Simulation summary

Sc3H2CO (R3m)
functional: GGA-PBE
E_f: -1.3 eV atom⁻¹

Sr2IrSiC6 (No. 187)
functional: GGA-PBEsol
E_f: -0.3 eV atom⁻¹

Ta2O5 (No. 5)
functional: r2SCAN meta-GGA
E_f: -2.7 eV atom⁻¹
experiment: Ta2O5 (phase not stated): formation enthalpy -2050 kJ/mol (298 K)

Zr3ReIn2 (No. 123)
functional: r2SCAN meta-GGA
E_f: -0.4 eV atom⁻¹

KClF2 (R-3m)
functional: HSE06 hybrid DFT
E_f: -1.7 eV atom⁻¹

MgRh2Al (No. 123)
functional: r2SCAN meta-GGA
E_f: -0.9 eV atom⁻¹

La2MgTiO6 (No. 11)
functional: r2SCAN meta-GGA
E_f: -3.5 eV atom⁻¹

Li2Si6O13 (No. 2)
functional: r2SCAN+rVV10
E_f: -2.9 eV atom⁻¹

TiNbCN (R3m)
functional: r2SCAN meta-GGA
E_f: -1.2 eV atom⁻¹

Pb3Sb2Te6 (No. 12)
functional: r2SCAN+rVV10
E_f: -0.3 eV atom⁻¹

TaSeS (P21/m)
functional: r2SCAN meta-GGA
E_f: -1.0 eV atom⁻¹

SrBrCl (No. 62)
functional: r2SCAN+rVV10
E_f: -2.7 eV atom⁻¹

BaHgSn (No. 194)
functional: r2SCAN meta-GGA
E_f: -0.7 eV atom⁻¹

NaCl-type ThSb
functional: r2SCAN+rVV10
E_f: -1.1 eV atom⁻¹

TcAuZn2 (P4/mmm)
functional: r2SCAN meta-GGA
E_f: 0.0 eV atom⁻¹

Na3Hg3Pb2Sb (No. 193)
functional: r2SCAN meta-GGA
E_f: -0.2 eV atom⁻¹